{"compound": "LuTe3", "space_group": "Cmcm", "method": "r2SCAN+rVV10", "crystal density [g/cm^3]": 7.96, "atomisation energy per atom [eV per atom]": 3.96, "density of states at the Fermi level [per eV per atom]": 0.20}
{"compound": "Sr₃As₂O₈", "space_group": "R3̄m, no. 166", "method": "r2SCAN", "crystal density [g/cm^3]": 4.96, "signed distance to the hull of all other phases (positive above) [meV atom⁻¹]": -162, "atomisation energy per atom [eV per atom]": 5.12}
{"compound": "BiBr₃", "space_group": "R3̄c, no. 167", "expt.": "BiBr3 (P21/c): density 5.6 g/cm³ (printed as specific gravity), cohesive energy 1.96 eV per atom (heats of formation)", "method": "r2SCAN", "crystal density [g/cm^3]": 5.39, "signed distance to the hull of all other phases (positive above) [meV atom⁻¹]": 41, "atomisation energy per atom [eV per atom]": 2.37}
{"compound": "SnCaO₃", "space_group": "R3̄, no. 148", "expt.": "SnCaO3 (perovskite type, Pnma): density 5.572 g/cm³ (X-ray cell volume)", "method": "r2SCAN", "crystal density [g/cm^3]": 5.14, "atomisation energy per atom [eV per atom]": 5.26}
{"compound": "rock-salt SnSe", "space_group": "Fm-3m", "expt.": "SnSe (Pnma): cohesive energy 3.21 eV per atom (heats of formation); SnSe (orthorhombic, Pnma): density 6.179 g/cm³ (300 K)", "method": "r2SCAN+rVV10", "crystal density [g/cm^3]": 6.13, "atomisation energy per atom [eV per atom]": 3.52, "density of states at the Fermi level [per eV per atom]": 0.013}
{"compound": "IrPt₂Te₄", "space_group": "R3̄m, no. 166", "method": "r2SCAN+rVV10", "crystal density [g/cm^3]": 11.07, "signed distance to the hull of all other phases (positive above) [meV atom⁻¹]": 41, "atomisation energy per atom [eV per atom]": 4.60, "density of states at the Fermi level [per eV per atom]": 0.58}
{"compound": "MoNbSi", "space_group": "Fmmm, no. 69", "method": "PBEsol", "crystal density [g/cm^3]": 7.98, "signed distance to the hull of all other phases (positive above) [meV atom⁻¹]": 120, "density of states at the Fermi level [per eV per atom]": 0.82}
{"compound": "AgCuP₄", "space_group": "P1̄, no. 2", "method": "r2SCAN", "crystal density [g/cm^3]": 4.70, "signed distance to the hull of all other phases (positive above) [meV atom⁻¹]": 20, "atomisation energy per atom [eV per atom]": 3.49}